Calculated properties

With r2SCAN, we obtain for arsenopyrite-type FeAsSe (remark: without LO-TO splitting) a top optical phonon of 347 cm-1.